Computed values

| Crystal | Symmetry | Theory | States at the Fermi level [per eV per atom] |
|---|---|---|---|
| Sc2Zr2Ag | I4/mmm | r²SCAN | 1.36 |
| YNi4ZnSn2 | R-3m | r²SCAN | 0.55 |
| CaAu8Zn2 | C2/m | r²SCAN | 0.21 |
| CaN2 | I4/mmm | r²SCAN | 0.090 |
| Ca2RhAgC | P4/mmm | r²SCAN | 0.33 |
| TaVGaC | P63mc | r²SCAN | 0.45 |
| La5Rh2In2 | Cmce | r²SCAN | 0.71 |
| Ba2Ni4Ga3Sn | P-4m2 | r²SCAN | 0.61 |
| LaNiPdAl | R3m | r²SCAN | 0.58 |
| Ni5CuAl4 | P4/mmm | r²SCAN | 0.40 |
| MgVB4 | Immm | r²SCAN | 0.083 |
| Ta4CoRh5 | P-1 | r²SCAN | 0.75 |
| LaCoSb | Cmcm | r²SCAN | 0.71 |
| Mn3Pd4Ge | I4/mmm | r²SCAN | 0.31 |
| TiPtAuAl | F-43m | r²SCAN | 0.60 |
| Sc11Ge10 | I4/mmm | r²SCAN | 0.51 |